Computed values

bare molybdenum(110) versus amorphous SiO$_{2}$, OH coverage 4.1 nm⁻², initial uptake of MoO2Cl2 after the inhibitor benzotriazole (100 Pa; a full layer wherever it stays), precursor gas at 10 Pa by transition-state theory on r²SCAN+rVV10 (no better than guessing on published processes) (remark: this method missed its lab check on sticking probabilities; first steps on ideal surfaces, not a film's selectivity; one patch of a glass that a learned potential made; the slab has a lower form; this approach missed its lab check on selectivity; uptake on Mo(110) may be too high; uptake on SiO2 may be too low) -> log10 of the uptake rate on Mo(110) over that on SiO2 (250 °C) 6.4, log10 of the uptake rate on Mo(110) over that on SiO2 (400 °C) 5.9